Calculated properties

OH-terminated α-cristobalite SiO₂(101) with 4.9 OH nm⁻² as single silanols, reaction OH* + NH3 → NH2* + H2O (surface group's replacement), slab area 1.63 nm² per cell by HSE06-D3(BJ)//r2SCAN+rVV10 with a CCSD(T) cluster correction (remark: not checked against measurements; a higher saddle may lie on the way) -> activation barrier (from the adsorbed state) 1.90 eV, transition-state energy (relative to the separated reactants) 1.20 eV, reverse barrier (from the adsorbed products) 1.44 eV
Ge(111) with every top Ge atom bearing a single H, etch step (*Ge)GeI3 → *GeI + GeI2(g) (GeI2 leaving; once the site has reacted with 2 HI), 1.25 nm^2 surface supercell by HSE06-D3(BJ)//r2SCAN+rVV10 (remark: r2SCAN+rVV10 missed its lab check on barriers; the saddle may be that of another motion) -> activation barrier 0.66 eV, reverse barrier (from an intermediate) 0.46 eV, overall barrier (largest rise from any state to a later one, desorption included) 1.09 eV